At the DFT (r2SCAN) level, the (151) Hf2CuGe4 surface [Cmcm] shows a work function of 4.42 eV. According to DFT (r2SCAN), the (001) Ti2Mo2C3 surface [C2/m] has a work function of 3.75 eV. According to DFT (r2SCAN), the (111) VPd6Al surface [P4/mmm] has a work function of 4.54 eV. According to DFT (PBEsol), the (001) TbScGe surface [I4/mmm] has a work function of 2.61 eV. At the DFT (r2SCAN) level, the (0001) surface of LaNi5In [P63/mmc] shows a work function of 2.82 eV. At the DFT (r2SCAN) level, the (70-71) surface of W6Mo [R-3] shows a work function of 4.26 eV. According to DFT (r2SCAN), the (101) surface of MnIr2 [Immm] has a work function of 4.99 eV. According to DFT (PBEsol), the (021) Hg5Pb surface [Pmmn] has a work function of 4.28 eV. At the DFT (r2SCAN) level, the (0001) GdNi3 surface [R-3m] shows a work function of 3.05 eV. According to DFT (r2SCAN), the (20-21) Ni3InGa2 surface [P6/mmm] (spin-unpolarized) has a work function of 4.49 eV. At the DFT (r2SCAN) level, the (121) Sc4GeTe3 surface [P2/c] shows a work function of 3.46 eV. According to DFT (r2SCAN), the (010) surface of Th5AsS4 [Immm] has a work function of 2.34 eV. According to DFT (r2SCAN), the (123) surface of Zr6Tc5Au [Immm] has a work function of 4.20 eV. According to DFT (r2SCAN), the (010) surface of Hf2Zr2C3 [C2/c] has a work function of 3.08 eV. At the DFT (r2SCAN) level, the (321) Nb6AlSb surface [Pm-3] shows a work function of 3.84 eV. At the DFT (r2SCAN) level, the (001) DyHg6 surface [P4/mmm] shows a work function of 3.83 eV.